1. Hg3CdSe2Te2 (space group R3m), using the Hg3ZnSe2Te2 cell parameters: PBEsol (remark: without LO-TO splitting) highest optical phonon frequency at Γ 179 cm⁻¹
2. CrTiSi3C5 (space group P3m1): PBEsol (remark: without LO-TO splitting) highest optical phonon frequency at Γ 815 cm⁻¹
3. MnGa2S4 (space group I-4): r2SCAN (remark: without LO-TO splitting) highest optical phonon frequency at Γ 357 cm⁻¹
4. PtIr2Cu3 (space group P-6m2), on the lattice of PtNi2Cu3: PBEsol (remark: without LO-TO splitting) highest optical phonon frequency at Γ 310 cm⁻¹
5. CaYS2 (space group P4/mmm): PET-OMAD-S (machine-learned potential) (remark: without LO-TO splitting) highest optical phonon frequency at Γ 298 cm⁻¹
6. Al3PAs2 (space group Imm2): GFN1-xTB (tight binding) (remark: without LO-TO splitting) highest optical phonon frequency at Γ 404 cm⁻¹
7. Mg3Pd2CuGa3 (space group P-62m): PBEsol (remark: without LO-TO splitting) highest optical phonon frequency at Γ 270 cm⁻¹
8. Zr4AlAsN2 (space group P-6m2): PBEsol (remark: without LO-TO splitting) highest optical phonon frequency at Γ 504 cm⁻¹
9. orthorhombic ZrMo2O8, biaxial ε_∥ = +0.8%, (001) plane: PBEsol (remark: without LO-TO splitting) highest optical phonon frequency at Γ 998 cm⁻¹
10. Zr3Ga5 (space group Pmmm), using the Ti3Ga5 cell parameters: HSE12 (remark: without LO-TO splitting) highest optical phonon frequency at Γ 318 cm⁻¹
11. In5Al2Sb7 (space group R3m): r2SCAN (remark: without LO-TO splitting) highest optical phonon frequency at Γ 316 cm⁻¹
12. ZrSn2S6 (space group R-3), on the lattice of ZrSn2Se6: LDA (remark: without LO-TO splitting) highest optical phonon frequency at Γ 287 cm⁻¹
13. ScAgSSe (space group Cm), biaxial ε_∥ = -1%, (010) plane: r2SCAN (remark: without LO-TO splitting) highest optical phonon frequency at Γ 309 cm⁻¹
14. MoPt2 (space group Immm): EAM (force field) (remark: without LO-TO splitting) highest optical phonon frequency at Γ 164 cm⁻¹
15. KTl2InF4 (space group Pm): r2SCAN (remark: without LO-TO splitting) highest optical phonon frequency at Γ 306 cm⁻¹
16. BaCaNi (space group P21/m), uniaxial [100] strain of +2%, laterally clamped: r2SCAN (remark: without LO-TO splitting) highest optical phonon frequency at Γ 178 cm⁻¹
17. Sc2PdGa3 (space group P3m1): r2SCAN (remark: without LO-TO splitting) highest optical phonon frequency at Γ 238 cm⁻¹
18. AgGa3 (space group P4/mmm): HSE06 (remark: without LO-TO splitting) highest optical phonon frequency at Γ 159 cm⁻¹
19. Pb3Si5 (space group I-42m): r2SCAN (remark: without LO-TO splitting) highest optical phonon frequency at Γ 440 cm⁻¹
20. Al2Ir (space group C2/m): PET-OMat-S (machine-learned potential) (remark: without LO-TO splitting) highest optical phonon frequency at Γ 397 cm⁻¹
21. TaNi6Sn (space group P4/mmm), biaxial ε_∥ = -2%, (110) plane: PET-OMat-S (machine-learned potential) (remark: without LO-TO splitting) highest optical phonon frequency at Γ 266 cm⁻¹
22. Y6AlGaN2 (space group Fm-3m), sheared by +4.5% between the [110] and [001] axes: PBEsol (remark: without LO-TO splitting) highest optical phonon frequency at Γ 444 cm⁻¹
23. Ta3W2Co (space group P4/mmm): PBEsol (remark: without LO-TO splitting) highest optical phonon frequency at Γ 216 cm⁻¹
24. YTeBr (space group Pmmn), +1% biaxial strain in the (001) plane: PET-MAD-S 1.6+D3(BJ) (machine-learned potential) (remark: without LO-TO splitting) highest optical phonon frequency at Γ 193 cm⁻¹
25. Ag2AlAsS4 (space group P1), biaxial ε_∥ = +2.4%, (001) plane: PET-MAD-S 1.6 (machine-learned potential) (remark: without LO-TO splitting) highest optical phonon frequency at Γ 500 cm⁻¹
26. CrFe2Rh (space group I4/mmm): MACE-MPA-0 (machine-learned potential) (remark: without LO-TO splitting) highest optical phonon frequency at Γ 219 cm⁻¹
27. Sr2TaNbF14 (space group Pm), +1.5% biaxial strain in the (001) plane: PBEsol (remark: without LO-TO splitting) highest optical phonon frequency at Γ 642 cm⁻¹
28. Hf2ZrSe2Te4 (space group P3m1), -0.8% strain applied along the [11-20] axis: r2SCAN+D3(BJ) (remark: without LO-TO splitting) highest optical phonon frequency at Γ 240 cm⁻¹
29. Ge4SSe2Te (space group Cmmm): PET-OMat-S (machine-learned potential) (remark: without LO-TO splitting) highest optical phonon frequency at Γ 178 cm⁻¹
30. Ti6ZnSn (space group Pm-3): HSEsol (remark: without LO-TO splitting) highest optical phonon frequency at Γ 362 cm⁻¹
31. In2SnSe (space group I-42d): PET-OMAD-S (machine-learned potential) (remark: without LO-TO splitting) highest optical phonon frequency at Γ 189 cm⁻¹
32. CsRbK2Br4 (space group P2/m): r2SCAN (remark: without LO-TO splitting) highest optical phonon frequency at Γ 125 cm⁻¹